isolated neutral H–Na atom pair, lowest electronic state found, the interaction energy over the bare nuclei's repulsion by scalar-relativistic r2SCAN (remark: not checked against measurements) -> screening function of the repulsive pair potential at 0.6 Å 0.0799, screening function of the repulsive pair potential at 0.7 Å 0.0633, screening function of the repulsive pair potential at 0.8 Å 0.0498, screening function of the repulsive pair potential at 0.9 Å 0.0375, screening function of the repulsive pair potential at 1 Å 0.0260, screening function of the repulsive pair potential at 1.1 Å 0.0157
isolated neutral Ne–Hg atom pair, lowest electronic state found, the interaction energy over the bare nuclei's repulsion by scalar-relativistic r2SCAN (remark: not checked against measurements) -> screening function of the repulsive pair potential at 2 Å 0.000324, screening function of the repulsive pair potential at 2.2 Å 0.000170, screening function of the repulsive pair potential at 2.4 Å 8.79e-05, screening function of the repulsive pair potential at 2.6 Å 4.33e-05, screening function of the repulsive pair potential at 2.8 Å 1.93e-05, screening function of the repulsive pair potential at 3 Å 6.88e-06
isolated neutral H–Cd atom pair, lowest electronic state found, the interaction energy over the bare nuclei's repulsion by scalar-relativistic r2SCAN (remark: not checked against measurements) -> screening function of the repulsive pair potential at 0.6 Å 0.0535, screening function of the repulsive pair potential at 0.7 Å 0.0365, screening function of the repulsive pair potential at 0.8 Å 0.0252, screening function of the repulsive pair potential at 0.9 Å 0.0172, screening function of the repulsive pair potential at 1 Å 0.0114, screening function of the repulsive pair potential at 1.1 Å 0.00701
an isolated pair of neutral He and Cu atoms, lowest electronic state found, the interaction energy over the bare nuclei's repulsion by scalar-relativistic r2SCAN (remark: not checked against measurements) -> screening function of the repulsive pair potential at 1.2 Å 0.00431, screening function of the repulsive pair potential at 1.3 Å 0.00290, screening function of the repulsive pair potential at 1.4 Å 0.00203, screening function of the repulsive pair potential at 1.5 Å 0.00150, screening function of the repulsive pair potential at 1.6 Å 0.00116, screening function of the repulsive pair potential at 1.8 Å 0.000791
isolated neutral Ni–Zr atom pair, lowest electronic state found, the interaction energy over the bare nuclei's repulsion by scalar-relativistic r2SCAN (remark: not checked against measurements; r2SCAN's free Zr atom has a configuration that isn't the lowest in CCSD(T)) -> screening function of the repulsive pair potential at 0.9 Å 0.00965, screening function of the repulsive pair potential at 1 Å 0.00637, screening function of the repulsive pair potential at 1.1 Å 0.00419, screening function of the repulsive pair potential at 1.2 Å 0.00269, screening function of the repulsive pair potential at 1.3 Å 0.00166, screening function of the repulsive pair potential at 1.4 Å 0.000959
isolated neutral Ca–Br atom pair, lowest electronic state found, the interaction energy over the bare nuclei's repulsion by scalar-relativistic r2SCAN (remark: not checked against measurements) -> screening function of the repulsive pair potential at 0.6 Å 0.0428, screening function of the repulsive pair potential at 0.7 Å 0.0309, screening function of the repulsive pair potential at 0.8 Å 0.0231, screening function of the repulsive pair potential at 0.9 Å 0.0172, screening function of the repulsive pair potential at 1 Å 0.0126, screening function of the repulsive pair potential at 1.1 Å 0.00923
isolated neutral Li–W atom pair, lowest electronic state found, the interaction energy over the bare nuclei's repulsion by scalar-relativistic r2SCAN (remark: not checked against measurements; lacks spin-orbit coupling, which matters here) -> screening function of the repulsive pair potential at 2.2 Å -0.000504
isolated neutral N–Se atom pair, lowest electronic state found, the interaction energy over the bare nuclei's repulsion by scalar-relativistic r2SCAN (remark: not checked against measurements) -> screening function of the repulsive pair potential at 0.9 Å 0.0164, screening function of the repulsive pair potential at 1 Å 0.0100, screening function of the repulsive pair potential at 1.1 Å 0.00558, screening function of the repulsive pair potential at 1.2 Å 0.00255, screening function of the repulsive pair potential at 1.3 Å 0.000562, screening function of the repulsive pair potential at 1.4 Å -0.000676